cubic perovskite SrFeO3 by r2SCAN -> D_calc 5.66 g cm⁻³, decomposition energy (negative if stable) -16 meV per atom, cohesive energy 5.28 eV atom⁻¹, N(E_F) 0.17 per eV per atom [experiment: density = 5.488 g/cm³ (perovskite, from unit-cell volume)]
Ba24Sr7GeO32 (R3m) by r2SCAN -> D_calc 5.72 g cm⁻³, decomposition energy (negative if stable) 53 meV per atom, cohesive energy 5.17 eV atom⁻¹
Mg2Sc3TiS8 (R-3m) by r2SCAN -> D_calc 2.73 g cm⁻³, decomposition energy (negative if stable) 23 meV per atom, cohesive energy 5.07 eV atom⁻¹
AgGa7Al8Sb16 (P1) by HSEsol -> D_calc 5.03 g cm⁻³, decomposition energy (negative if stable) 52 meV per atom
Ta7Ru6B8 (P6/m) by r2SCAN -> D_calc 13.34 g cm⁻³, decomposition energy (negative if stable) -14 meV per atom, cohesive energy 7.52 eV atom⁻¹, N(E_F) 0.43 per eV per atom
Y4AlSe2 (R-3m) by r2SCAN -> D_calc 4.83 g cm⁻³, decomposition energy (negative if stable) 100 meV per atom, cohesive energy 4.81 eV atom⁻¹, N(E_F) 0.36 per eV per atom
La4Rh3Si (Pmm2) by r2SCAN -> D_calc 7.59 g cm⁻³, decomposition energy (negative if stable) 58 meV per atom, cohesive energy 5.36 eV atom⁻¹, N(E_F) 0.59 per eV per atom
Hg2CdI6 (C2/c) by r2SCAN+rVV10 -> D_calc 5.83 g cm⁻³, decomposition energy (negative if stable) 30 meV per atom, cohesive energy 1.71 eV atom⁻¹
LiCdVO4 (Cmcm) by r2SCAN+U -> D_calc 4.53 g cm⁻³, decomposition energy (negative if stable) -10 meV per atom
SrMg4Ag2 (P42/mnm) by r2SCAN -> D_calc 4.01 g cm⁻³, decomposition energy (negative if stable) -16 meV per atom, cohesive energy 2.26 eV atom⁻¹, N(E_F) 0.40 per eV per atom
NiAu (P4/nmm) by r2SCAN -> D_calc 15.06 g cm⁻³, decomposition energy (negative if stable) 87 meV per atom, cohesive energy 3.95 eV atom⁻¹, N(E_F) 0.67 per eV per atom
Tl3SiTe3 (P-1) by r2SCAN+rVV10 -> D_calc 7.25 g cm⁻³, decomposition energy (negative if stable) -28 meV per atom, cohesive energy 3.06 eV atom⁻¹ [experiment: density = 7.37 g/cm³ (triclinic, X-ray density from lattice parameters)]
Mn6N (C2/m) by r2SCAN -> D_calc 6.19 g cm⁻³, decomposition energy (negative if stable) 6 meV per atom, cohesive energy 3.67 eV atom⁻¹, N(E_F) 0.61 per eV per atom
Cu2CdSiTeS3 (Cm) by r2SCAN -> D_calc 4.85 g cm⁻³, decomposition energy (negative if stable) 59 meV per atom, cohesive energy 3.58 eV atom⁻¹
LaRuGa3 (Pm-3m) by r2SCAN+rVV10 -> D_calc 7.94 g cm⁻³, cohesive energy 4.58 eV atom⁻¹, N(E_F) 0.522 per eV per atom
RbGdPdO3 (C2/m) by r2SCAN -> D_calc 6.89 g cm⁻³, decomposition energy (negative if stable) 9 meV per atom, cohesive energy 5.03 eV atom⁻¹